DFT results

Within DFT-r2SCAN, SmNiGa4 (Cmcm) is found to have a unscreened plasma energy of free electrons of 4.65 eV, a least unscreened plasma energy over polarisations of 3.55 eV, a lowest plasmon of 14.40 eV, a plasmonic quality −ε1/ε2 at 633 nm of 0.13, a sunlight absorbed by an opaque piece of 36 % and a daylight through a 10 nm film of 17 %.
Within DFT-r2SCAN, V2WRu5 (Pbam) is found to have a unscreened plasma energy of free electrons of 3.11 eV, a least unscreened plasma energy over polarisations of 2.94 eV, a lowest plasmon of 11.15 eV, a sunlight absorbed by an opaque piece of 36 %, a daylight through a 10 nm film of 7 % and a width of hyperbolic range of 0.00 eV.